Compound; System; Theory; Remark; Quadrupole coupling C_Q of ¹⁷O [MHz]; Field-gradient asymmetry η
a-InGaZnO4 (cooling rate 270 K/ps); "O atom (bonded to 1 Ga and 2 Zn; 3.10 Å from the defect) at an O vacancy holding one H (charge +1; as H on metal; the missing O was bonded to 2 In and 2 Zn; nearest metals Zn at 2.0 Å, Zn at 2.0 Å, In at 2.1 Å, Zn at 3.2 Å and Ga at 3.3 Å)"; DFT-r2SCAN; "such values missed their lab check; a learned potential made the glass; includes a lasting rearrangement of the glass"; 5.64; 0.20